PBEsol run on nitratine (NaNO3) (R-3c), +1.5% biaxial strain in the (0001) plane, other dimensions held finished: energy relative to the unstrained cell = 0.747 meV/atom, mean in-plane stress, positive in tension = 1.175 GPa
PBE+SOC run on tetragonal Sn3PbSe2Te2 (I4/mmm), -1.5% biaxial strain in the (001) plane finished: energy relative to the unstrained cell = 5.675 meV/atom, mean in-plane stress, positive in tension = -2.033 GPa
PBEsol run on monoclinic K2PbSnO3 (C2), +2% biaxial strain in the (001) plane, other dimensions held finished: energy relative to the unstrained cell = 2.288 meV/atom, mean in-plane stress, positive in tension = 1.054 GPa
PBEsol run on PtSn4 (Ccce), -1.5% uniaxial strain along [001] (remark: doubtful: the k-mesh, or the interpolation on it, may be too coarse) finished: energy relative to the unstrained cell = 1.427 meV/atom, uniaxial stress, positive in tension = -1.483 GPa
PBEsol run on orthorhombic In2Al3P5 (Imm2), -2% biaxial strain in the (100) plane finished: energy relative to the unstrained cell = 8.686 meV/atom, mean in-plane stress, positive in tension = -3.147 GPa
PBE run on rhombohedral Ge3Si (R-3m), +1.5% biaxial strain in the (0001) plane finished: energy relative to the unstrained cell = 5.241 meV/atom, mean in-plane stress, positive in tension = 2.340 GPa
MACE-MPA-0 (machine-learned potential) run on trigonal CuAl5 (P-3m1), -3% uniaxial strain along [0001] finished: energy relative to the unstrained cell = 3.157 meV/atom, uniaxial stress, positive in tension = -2.215 GPa
PBEsol run on monoclinic K2La2SiC3O12 (Pm), +2.25% biaxial strain in the (001) plane, other dimensions held finished: energy relative to the unstrained cell = 3.398 meV/atom, mean in-plane stress, positive in tension = 2.010 GPa
PBEsol run on tetragonal ZnHgS2 (P-4m2), +0.75% uniaxial strain along [100] finished: energy relative to the unstrained cell = 0.211 meV/atom, uniaxial stress, positive in tension = 0.500 GPa
Stillinger-Weber (force field) run on WMoS4, two-dimensional (2D) nanosheet, +3.2% uniaxial strain along a shortest lattice vector, other dimensions held finished: energy relative to the unstrained cell = 9.950 meV/atom, uniaxial stress, positive in tension = 3.426 N/m
PET-MAD-S 1.6 (machine-learned potential) run on cubic LiCrRu2 (Fm-3m), -1% biaxial strain in the (001) plane finished: energy relative to the unstrained cell = 3.292 meV/atom, mean in-plane stress, positive in tension = -4.297 GPa
PET-OMat-S (machine-learned potential) run on hexagonal IrCo3 (P-6m2), +2% biaxial strain in the (0001) plane finished: energy relative to the unstrained cell = 12.80 meV/atom, mean in-plane stress, positive in tension = 8.095 GPa
PET-OMat-S (machine-learned potential) run on cubic perovskite CsPbBr3, +1.5% biaxial strain in the (111) plane finished: energy relative to the unstrained cell = 1.104 meV/atom, mean in-plane stress, positive in tension = 0.273 GPa
PBEsol run on PbCdSeTe (R3m), -0.8% uniaxial strain along [0001] finished: energy relative to the unstrained cell = 0.244 meV/atom, uniaxial stress, positive in tension = -0.350 GPa
MACE-MPA-0 (machine-learned potential) run on In2GaP3 (Imm2), +2.25% shear strain between [010] and [001] finished: energy relative to the unstrained cell = 1.715 meV/atom, shear stress = 0.988 GPa
PET-OMAD-S (machine-learned potential) run on tetragonal Cu2ZnHfS4 (I-4), +2% uniaxial strain along [110] finished: energy relative to the unstrained cell = 1.310 meV/atom, uniaxial stress, positive in tension = 1.157 GPa